DFT results

amorphous indium zinc oxide with an atomic In:Zn ratio of 2:1, In atom (bonded to 6 O at 2.07 to 2.27 Å), quenched structure 1, no defects
functional: r2SCAN with semicore states
remark: such values missed their lab check, which had only other elements; a learned potential made the glass
¹¹⁵In NQCC (C_Q): 122 MHz